First-principles data

At the r²SCAN+rVV10 level, a short-circuited Cu(111)/wurtzite Al0.75Y0.25N(0001)/Cu(111) capacitor (8 cation planes thick, ordered alloy with zigzag chains of the rarer cation, fcc Cu strained to fit the film, abrupt single-domain model, at the interface that the polarization points away from) (remark: not checked against measurements) shows a number of contacts from film Y to electrode Cu, normalized by interface area of 10.7 per nm², a minimum distance between Y in the film and Cu in the electrode of 2.86 Å and an average Y(film)–Cu(electrode) bond length of 3.13 Å.